Crystal; Symmetry; System; experiment; Theory; Result
gamma-magnesium hydride; -; -; -; DFT-PBEsol; energy relative to the rutile phase -2.08 meV per atom
Si2CGe; Cm; -3.6% biaxial strain in the (010) plane; -; PET-OMat-S (machine-learned potential); "E_strain 32.73 meV per atom; mean in-plane stress σ∥ (positive = tensile) -10.11 GPa"
GeSi2N4; Pm; +3% axial strain along [010] at fixed cross-section; -; PET-OMAD-S (machine-learned potential); "E_strain 13.78 meV per atom; uniaxial stress (tension positive) 12.96 GPa"
Heusler Co2MnGa; -; -; ordered moment 3 μB (L21, for Mn); WC; "density of electronic states g(E) within roughly 0.2 eV on either side of the Fermi level 0.534 states/eV per atom; mean Fermi velocity ⟨vF⟩ 1.953 10⁵ m/s; spin polarization around the Fermi energy 78.10 %; maximum spin magnetic moment on a single atom 2.595 μB"
ordered HgS0.6Se0.4; R3m; -; -; DFT-PBE; "density ρ 7.322 g/cm^3; mean NN distance 2.618 angstrom; lattice constant a 4.317 angstrom; length of lattice vector c 53.01 angstrom; ⟨d⟩ from the Hg site to its 4 NNs 2.647 angstrom"
Hf2ZrTiS8; P2/m; -; -; PET-OMat-S+D3(BJ) (machine-learned potential); minimum optical phonon frequency ω_min at the Γ point (imaginary modes negative) -50.22 cm^-1
ordered Si0.5Ge0.5; Cm; (001) biaxial strain, ε = +2%; -; DFT-PBE; "E_strain 9.294 meV per atom; mean in-plane stress σ∥ (positive = tensile) 3.281 GPa"
MgCuO2; Ama2; -; -; MACE-MPA-0 (machine-learned potential); minimum optical phonon frequency ω_min at the Γ point (imaginary modes negative) 49.76 cm^-1
YN; P63/mmc; started as wurtzite; YN (Fm-3m): band gap 1.5 eV; WC; theoretical VBM–CBM gap 0.7 eV
Fe-Ag compound FeAg; R-3m; (10-10) biaxial strain, ε = -0.8%; -; EAM (force field); V/N 15 Å^3/atom
strontium ruthenium tin oxide (Sr2RuSnO6); I4/m; uniaxial [001] strain of +1.6%; -; DFT-r2SCAN; net magnetic moment μ 0.2 Bohr magnetons per atom
Sb2Te3; R-3m; -; density 6.5 g/cm³ (300 K), a = 4.25, c = 30.48 Å (hexagonal); PBE+D3(BJ); "density ρ 6.638 g/cm^3; mean NN distance 3.036 angstrom; lattice constant a 4.277 angstrom; length of lattice vector c 29.67 angstrom; ⟨d⟩ from the Sb site to its 6 NNs 3.079 angstrom"